{"compound": "N₂/Cu(111)", "method": "detailed balance with unit sticking on optB88-vdW//rev-vdW-DF2", "remark": "the same calculation in rev-vdW-DF2 missed its lab check on binding energies", "log10 of the desorption rate constant in s⁻¹ (200 °C)": 12.2, "log10 of the desorption rate constant in s⁻¹ (300 °C)": 12.2, "log10 of the desorption rate constant in s⁻¹ (400 °C)": 12.2}